First-principles data

At the ωB97M-V//ωB97X-D3(BJ) level, the gas-phase dissociative ionization e⁻ + MoCl5(NHtBu) → MoCl5 + NHtBu⁺ (rearranged) + 2 e⁻ (remark: not checked against measurements; the neutral has a lower form) shows a thermochemical threshold energy at 0 K of 6.10 eV. At the B2GP-PLYP-D3(BJ)//ωB97X-D3(BJ) level, the gas-phase ion-pair dissociation e⁻ + CuFCl → CuCl⁺ + F⁻ + e⁻ (remark: not checked against measurements) shows a thermochemical threshold energy at 0 K of 9.61 eV.